Q: What does r²SCAN+rVV10 give for a C atom (in C2H5; bonded to 3 H and C, and to Zr of the surface) of the adsorbed product of the step ZnEt* → Zn* + Et* (earlier: ZnEt2 dissociates at its bond to Et) on pristine monoclinic ZrO2(-111) (at a coverage of 0.75/nm²) (remark: the product may have lower forms)?
A: The shortest bond length C-H is 1.09 Å, the longest bond length C-H is 1.10 Å, the bond length C-C is 1.53 Å, the bond length C-Zr (to the surface) is 2.88 Å and the height above the adsorbate-free surface's top heavy atom is 1.6 Å.

Task: estimate the r²SCAN+rVV10 result for a C atom (in C4H10AlO; bonded to 3 H and Al) of the adsorbed product of the step O-H* + AlMe2(OiPr) → O-AlMe(OiPr)* + CH4 on hydroxylated m-HfO2(-111) with 2.3 terminal OH, 2.3 bridging OH and 2.3 H2O per nm² (at a coverage of 0.76/nm²) (remark: the product may have lower forms).
Answer: shortest bond length C-H 1.09 Å, longest bond length C-H 1.10 Å, bond length C-Al 1.96 Å and height above the adsorbate-free surface's top heavy atom 2.6 Å